HSE06 gives HgN2 (C2/m, no. 12) a calculated widest gap near the Fermi level of 2.950 eV and a calculated gap between filled and empty levels of 2.950 eV. In the lab, undoped LaSF (tetragonal, PbFCl type, P4/nmm) shows an optical gap of 3.0 eV (diffuse reflectance). HSE06 gives a Br-on-F substitution in lanthanum fluorosulfide (Pnma, no. 62) (1 in 8) a calculated widest gap near the Fermi level of 3.785 eV and a calculated gap between filled and empty levels of 3.785 eV. GGA-PBEsol predicts that a Si-on-Al substitution (site 1 of 2) in AlAs3Ga2 (R3, no. 146) (1 in 8) has a calculated widest gap near the Fermi level of 0.648 eV and a calculated gap between filled and empty levels of 0.000 eV. HSE06 gives an As-on-Si substitution (site 2 of 3) in GeSi6 (I4_1/amd, no. 141) (4.17% As) a calculated widest gap near the Fermi level of 0.551 eV and a calculated gap between filled and empty levels of 0.000 eV. GGA-PBEsol predicts that a neutral O vacancy (site 3 of 4) in Hf2O8SiTi (Cmm2, no. 35) (24-atom cell) (remark: doubtful: the cell isn't fully relaxed) has a calculated widest gap near the Fermi level of 2.119 eV and a calculated gap between filled and empty levels of 0.000 eV. When undoped S4TaTl3 (I-43m) is measured, the band gap is 2.6 eV. HSE06 predicts that a Ti-on-Ta substitution in S4TaTl3 (I-43m, no. 217) (1 in 4) has a calculated widest gap near the Fermi level of 3.191 eV and a calculated gap between filled and empty levels of 0.000 eV. GAM gives a Se-on-O substitution (site 3 of 4) in Ba4O10Ti3 (Fmm2, no. 42) (1 in 20) a calculated widest gap near the Fermi level of 1.502 eV and a calculated gap between filled and empty levels of 1.502 eV. HSEsol predicts that a neutral Cd vacancy in CdMgO4Zn2 (R3m, no. 160) (32-atom cell) (remark: doubtful) has a calculated widest gap near the Fermi level of 0.995 eV. MS2 predicts that a neutral native Ge interstitial in GeN2Sr (P2_1/c, no. 14) (32-atom cell) has a calculated widest gap near the Fermi level of 2.048 eV and a calculated gap between filled and empty levels of 2.048 eV. HISS predicts that a neutral In vacancy (site 1 of 2) in Al3GaIn2N6 (R3, no. 146) (48-atom cell) (remark: doubtful) has a calculated widest gap near the Fermi level of 1.171 eV. HSE06 predicts that a Cd-on-Ga substitution (site 1 of 2) in Cs3GaP2 (P2_1/c, no. 14) (1 in 8) has a calculated widest gap near the Fermi level of 1.308 eV and a calculated gap between filled and empty levels of 0.000 eV. Experiment gives undoped GeO2 (hexagonal, quartz type, P3121) a band gap of 6.6 eV. HSE06 predicts that a Zn-on-Ge substitution in alpha-quartz germanium dioxide (1 in 9) has a calculated widest gap near the Fermi level of 2.650 eV, a calculated gap between filled and empty levels of 1.730 eV, a net spin moment of the cell of 2 μB and a largest spin moment on one atom of 0.798 μB.